First-principles data

r2SCAN+rVV10 predicts that a surface Si atom (bonded to 4 Ni and Si, and to Cl and W of the adsorbate; 0.1 Å above the adsorbate-free surface's top heavy atom) beside intact adsorbed WCl5 on clean NiSi(010) (Pnma setting, b the shortest axis) (surface coverage 0.89 nm⁻²) (remark: the thin slab distorts; the surface is metastable, as it has a lower form; at best metastable, as a reacted form is lower) has a shortest bond length Si-Ni of 2.29 Å, a longest bond length Si-Ni of 2.41 Å, a bond length Si-Si of 2.44 Å, a bond length Si-Cl (to the adsorbate) of 2.22 Å and a bond length Si-W (to the adsorbate) of 2.79 Å.